amorphous SiO2 with 4.1 OH/nm², reaction [C2H3O2]* + Ru(cymene)(chd) → [C2H3O2]Ru(cymene)* + chd (Ru(cymene)(chd) = (1,3-cyclohexadiene)(p-cymene)ruthenium) at a full inhibitor layer of acetic acid (bound by AcOH + OH* → C2H3O2* + H2O; 3.4 per nm²), less one molecule per cell,, in-plane cell area 1.45 nm², pressure of the gas 10 Pa by transition-state theory on optB88-vdW//r2SCAN+rVV10 (remark: not checked against measurements; from a constrained structure, not a true saddle; one patch of a glass that a learned potential made; the slab has a lower form; the true top may be higher; with estimated vibrations) => log10 of the site-normalised net rate (s⁻¹) at 150 °C, parallel reactions not considered -24.1, log10 of the site-normalised net rate (s⁻¹) at 250 °C, parallel reactions not considered -20.0, log10 of the site-normalised net rate (s⁻¹) at 350 °C, parallel reactions not considered -17.2
amorphous Al2O3 with 7.2 OH per nm², reaction O-H* + Hf(NMe2)4 → O-Hf(NMe2)3* + HNMe2 (Hf(NMe2)4 = tetrakis(dimethylamido)hafnium) at a full inhibitor layer of ethanol (bound by EtOH + OH* → C2H5O* + H2O; 5.4 per nm²), 1.11 nm² cell, gas at 10 Pa by transition-state theory on r2SCAN+rVV10 (remark: not checked against measurements; a surface atom is drawn up, over an unknown barrier; from a constrained structure, not a true saddle; one patch of a glass that a learned potential made; the slab has a lower form; the top may be a constrained point on the way into the layer; with estimated vibrations) => log10 of the site-normalised net rate (s⁻¹) at 150 °C, parallel reactions not considered -13.2, log10 of the site-normalised net rate (s⁻¹) at 250 °C, parallel reactions not considered -11.7, log10 of the site-normalised net rate (s⁻¹) at 350 °C, parallel reactions not considered -10.7
bare Ru(0001), reaction Ru(PhEt)(Et-chd) → Ru(PhEt)* + Et-chd* (Ru(PhEt)(Et-chd) = (1-ethyl-1,4-cyclohexadiene)(ethylbenzene)ruthenium) at a full inhibitor layer of aniline (bound by aniline → C6H6N* + ½ H2; 1.9 per nm²), less one molecule per cell,, 1.57 nm² cell, gas at 10 Pa by transition-state theory on rev-vdW-DF2//r2SCAN+rVV10 (remark: not checked against measurements; a by-product's leaving isn't counted; from a constrained structure, not a true saddle; the product can fall back, so it assumes a further step that takes 1 s; with estimated vibrations) => log10 of the site-normalised net rate (s⁻¹) at 150 °C, parallel reactions not considered -9.2, log10 of the site-normalised net rate (s⁻¹) at 250 °C, parallel reactions not considered -4.9, log10 of the site-normalised net rate (s⁻¹) at 350 °C, parallel reactions not considered -2.8
amorphous HfO2 with 6.7 OH/nm², reaction O-H* + Hf(MeCp)2Me(OMe) → O-Hf(MeCp)2(OMe)* + CH4 (Hf(MeCp)2Me(OMe) = methoxo(methyl)bis(methylcyclopentadienyl)hafnium) at a full inhibitor layer of trimethoxy(propyl)silane (bound by Si(nPr)(OMe)3 + H* → SiC5H13O2* + CH4O; 2.5 per nm²), in-plane cell area 1.19 nm², pressure of the gas 10 Pa by transition-state theory on ωB97M-V//r2SCAN+rVV10 (remark: not checked against measurements; from a constrained structure, not a true saddle; one patch of a glass that a learned potential made; the final products' energy is unknown; with estimated vibrations) => log10 of the site-normalised net rate (s⁻¹) at 150 °C, parallel reactions not considered -54.0, log10 of the site-normalised net rate (s⁻¹) at 250 °C, parallel reactions not considered -44.6, log10 of the site-normalised net rate (s⁻¹) at 350 °C, parallel reactions not considered -38.2